crystal & space group & functional & result & experiment \\
\hline
wurtzite indium nitride & #186 & r2SCAN & mass per unit volume 6.839 g/cm^3; average distance from each atom to its closest neighbor 2.163 Å; lattice parameter along the a axis 3.551 Å; c-axis lattice parameter 5.728 Å; average of the 4 shortest interatomic distances from the N site 2.166 Å & density 6.78 g/cm³ (wurtzite), a = 3.54, c = 5.74 Å (wurtzite) \\
SbGaO3 & #221 & HSE06 & mass per unit volume 7.159 g/cm^3; average distance from each atom to its closest neighbor 2.066 Å; lattice parameter along the a axis 3.816 Å; average of the 12 shortest interatomic distances from the Sb site 2.698 Å & - \\